Computed values

| Crystal | Case | Method | Bader charge on H for defect charge state q = +1 [e] | Bader charge on H for defect charge state q = -1 [e] |
|---|---|---|---|---|
| luzonite-type Ga0.75Al0.25As | hydrogen interstitial, an ordered alloy | DFT-r2SCAN | -0.31 | -0.74 |